adsorbate-free W(100), one impact of a neutral 25 eV He atom, θ = 0° from the surface normal, impact parameters b_1 = 1.41 Å and b_2 = 1.74 Å (both top-layer W), T_slab = 0 K, depth = 0 at the topmost host atom, negative above; r²SCAN molecular dynamics (remark: one trajectory, not a mean); slab KE at t = 12.4 fs: 0.15 eV; slab KE at t = 13.4 fs: 0.43 eV; slab KE at t = 21.9 fs: 2.70 eV; slab KE at t = 29.8 fs: 4.10 eV; slab KE at t = 34.1 fs: 3.67 eV; slab KE at t = 40.3 fs: 2.95 eV
TiSi [Pnma], B migration by the interstitial mechanism, in the slowest direction, along [001]; PBEsol + harmonic transition-state theory on rescaled r²SCAN geometries and vibrations (remark: not checked against measurements; most of the impurity would be trapped at vacancies, so a measured diffusivity would be lower); log₁₀[D(100 °C)/(m² s⁻¹)]: -34.3; log₁₀[D(400 °C)/(m² s⁻¹)]: -21.6; log₁₀[D(800 °C)/(m² s⁻¹)]: -15.7; activation energy for diffusion from the Arrhenius slope at 400 °C: 2.10 eV; base-10 logarithm of the Arrhenius prefactor for diffusion in m²/s at 400 °C: -5.9